First-principles data

formula & symmetry & case & functional & remark & result \\
\hline
interfacial B at coincident Ir(111)/TiN(001) & - & one solute atom per 1.02 nm², matched at 16:11 surface cells, rotated by 4.3°, TiN strained by 3.6% and 0.3% & DFT (r2SCAN) & this method missed its lab check; an idealized interface, with no sites tried inside the TiN & Rice-Wang strengthening energy per solute atom (positive = strengthening, negative = embrittling), solute remaining on the TiN surface 3.12 eV; ΔW_sep/A, solute on the TiN fracture surface 0.49 J/m^2 \\
α-Al2O3 & R-3c & interstitial Mo, net spin 2 μB at charge +4 and 3 μB at charge +3 & DFT (r2SCAN) & the same atoms are lower as another defect; an unsure charge correction; such values missed their lab check & relaxation energy in charge state +4, from the equilibrium geometry of charge state +3 1.05 eV; Huang-Rhys parameter for charge state +4, from the relaxed geometry of charge state +3 12; effective phonon frequency ħΩ for charge state +4 in the +4/+3 configuration coordinate diagram 80 meV; relaxation energy in charge state +3, from the equilibrium geometry of charge state +4 1.10 eV; Huang-Rhys parameter for charge state +3, from the relaxed geometry of charge state +4 12; effective phonon frequency ħΩ for charge state +3 in the +4/+3 configuration coordinate diagram 81 meV \\
Ge & - & B_Ge-O_i pair, at the measured lattice, charge -1, C1 but nearly Cs symmetry & DFT-PBEsol & - & O-B bond distance at the defect in the 64-site cell with one k-point 1.373 Å \\
the reaction CH3CH(CH3)OH* → CH3CH(CH3)O* + H* on Mo(110) precovered with 2.7 CH2CHCH2 per nm² & - & 1.12 nm² cell & harmonic transition-state theory on rev-vdW-DF2 & this method missed its lab check on clean surfaces' barriers; the barrier may be too high, as the path starts above the reactants' lowest state; may be too fast, as any rise to the separated fragments isn't counted & log10 of the forward rate constant in s⁻¹ at 200 °C 9.4; log10 of the forward rate constant in s⁻¹ at 300 °C 10.0; log10 of the forward rate constant in s⁻¹ at 400 °C 10.5 \\
a-InGaO (In:Ga = 1:1) & - & In atom (bonded to 5 O; 3.84 Å from the defect) at an O vacancy (charge +2; the missing O was bonded to 1 In and 2 Ga; nearest metals Ga at 1.8 Å, Ga at 2.3 Å, In at 2.5 Å, In at 3.1 Å and In at 3.4 Å) & HSE06 on r2SCAN geometries & such values missed their lab check, which had only other elements; a learned potential made the glass & ¹¹⁵In NMR quadrupolar coupling parameter C_Q 430 MHz \\
Zn-doped AlP (F-43m, 7.6×10²⁰ cm⁻³, 3.12% of Al sites substituted) & - & periodic array of neutral dopants, at the undoped r2SCAN lattice, no spin-orbit coupling & LAK on r2SCAN geometries & the same calculation in HSE06 missed its lab check & hole conductivity effective mass 0.691 m0; intraband plasma frequency 1.23 eV \\
O vacancy in the near-interface region of SiO2 on polar-face GaN & - & 1.4 Å into the amorphous SiO2 from interface 2, the N face, (000-1), of GaN against SiO2 & DFT (r2SCAN) & one site in one model; a metastable level in HSE06; the same calculation in HSE06 missed its lab check & +1/0 CTL relative to the GaN VBM 0.72 eV \\
HfO2(-111) (monoclinic, hydroxylated, 2.3 terminal OH nm⁻² + 2.3 bridging OH nm⁻²) & - & Cl atom (in Cl3HMoO; bonded to Mo, and to Hf of the surface; one of 2 alike) of the adsorbed product of the step O-MoCl4* + H2O → O-MoCl3(OH)* + HCl (earlier: MoCl5 binds at O-H and loses Cl as HCl), coverage 0.76 per nm² & PBEsol ΔSCF on r2SCAN+rVV10 geometries & not checked against measurements; the product may have lower forms & Cl 2p3/2 BE shift (reference: Cl attached to H in HCl vapor) -3.35 eV \\
C-type Y2O3 & - & Zr_Y-O_i pair, charge 0, spin 1/2, on the Y site with 6 O at a mean 2.28 Å, about C1 symmetry, nucleus: Zr with 7 O at 2.12 to 2.25 Å, part of the defect, 2.12 Å from the atom with the most spin & PBEsol on HSE06 geometries & this charge is never the stable one & spin density integrated over the atom's Voronoi cell -0.012 electrons \\
hydrogen–oxygen-vacancy complex in the vicinity of the Ge(001)–GeO2 interface & - & 0.4 Å into the amorphous GeO2 from interface 1 & hybrid DFT (HSE06) & one site in one model; a metastable level; the passivant doesn't stay bonded at the defect; this method missed its lab check & E(+1/0) − E_V, with E_V of Ge 0.52 eV; E(0/-1) − E_V, with E_V of Ge 0.14 eV \\
cluster of 6 Bi atoms on a MoSe2 monolayer & - & lowest form found, unreacted with the surface & HSE06+D3(BJ)//r2SCAN+rVV10 & the same calculation in r2SCAN+rVV10 missed its lab check & energy gain per atom on clustering of isolated adatoms (positive if clustering is favourable) 1.80 eV; E_b = (E_slab + n E_atom − E_cluster/slab)/n 2.39 eV; splitting energy into 4-atom + 2-atom adsorbed clusters 1.49 eV \\
bare bixbyite In2O3(111) & - & surface In atom (bonded to 5 O, and to N of the adsorbate; 0.9 Å below the adsorbate-free surface's top heavy atom) beside intact adsorbed aniline, coverage 0.56 per nm² & PBEsol ΔSCF on r2SCAN+rVV10 geometries & - & In 3d5/2 binding energy shift relative to the substrate peak -0.09 eV \\